We ran r2SCAN on Co2 Fe1 Ge4 (space group C2/m) and found that its Pugh ratio (K/G) is 1.52, its longitudinal acoustic velocity is 5.57 km s⁻¹, its shear wave velocity is 3.30 km s⁻¹, its average acoustic velocity is 3.65 km s⁻¹, its Debye temperature (ΘD) is 446 K and its minimum lattice thermal conductivity κ_min is 1.1 W/(m·K).
When RbP5 (space group Pmc21) is calculated with r2SCAN+rVV10, the Pugh ratio (K/G) is 1.52, the longitudinal acoustic velocity is 4.27 km s⁻¹, the shear wave velocity is 2.53 km s⁻¹, the average acoustic velocity is 2.80 km s⁻¹, the Debye temperature (ΘD) is 285 K and the minimum lattice thermal conductivity κ_min is 0.60 W/(m·K).
We ran r2SCAN on La1 Ni1 Sb1 (space group P6₃mc) (remark: metallic, and in good metals electrons carry most of the heat) and found that its Pugh ratio (K/G) is 2.52, its longitudinal acoustic velocity is 4.23 km s⁻¹, its shear wave velocity is 2.15 km s⁻¹, its average acoustic velocity is 2.41 km s⁻¹, its Debye temperature (ΘD) is 250 K and its minimum lattice thermal conductivity κ_min is 0.57 W/(m·K).
We ran r2SCAN on La1 Mg6 Y5 (space group Cmmm) (remark: metallic, and in good metals electrons carry most of the heat) and found that its Pugh ratio (K/G) is 1.83, its longitudinal acoustic velocity is 4.43 km s⁻¹, its shear wave velocity is 2.49 km s⁻¹, its average acoustic velocity is 2.77 km s⁻¹, its Debye temperature (ΘD) is 271 K and its minimum lattice thermal conductivity κ_min is 0.56 W/(m·K).
When B6 Ti1 V2 (space group P6/mmm) is calculated with r2SCAN (remark: metallic, and in good metals electrons carry most of the heat), the Pugh ratio (K/G) is 1.08, the longitudinal acoustic velocity is 11.3 km s⁻¹, the shear wave velocity is 7.26 km s⁻¹, the average acoustic velocity is 7.97 km s⁻¹, the Debye temperature (ΘD) is 1187 K and the minimum lattice thermal conductivity κ_min is 3.6 W/(m·K).
When Cd1 Gd4 Ir1 (space group F4̄3m) is calculated with r2SCAN (remark: metallic, and in good metals electrons carry most of the heat), the Pugh ratio (K/G) is 2.14, the longitudinal acoustic velocity is 3.22 km s⁻¹, the shear wave velocity is 1.73 km s⁻¹, the average acoustic velocity is 1.93 km s⁻¹, the Debye temperature (ΘD) is 192 K and the minimum lattice thermal conductivity κ_min is 0.41 W/(m·K).
We ran r2SCAN on alpha-sodium aluminate and found that its Pugh ratio (K/G) is 1.40, its longitudinal acoustic velocity is 9.00 km s⁻¹, its shear wave velocity is 5.44 km s⁻¹, its average acoustic velocity is 6.01 km s⁻¹, its Debye temperature (ΘD) is 849 K and its minimum lattice thermal conductivity κ_min is 2.5 W/(m·K).
We ran r2SCAN on Ca1 F8 Mg2 Zn1 (space group Cmmm) and found that its Pugh ratio (K/G) is 2.46, its longitudinal acoustic velocity is 6.57 km s⁻¹, its shear wave velocity is 3.37 km s⁻¹, its average acoustic velocity is 3.78 km s⁻¹, its Debye temperature (ΘD) is 489 K and its minimum lattice thermal conductivity κ_min is 1.4 W/(m·K).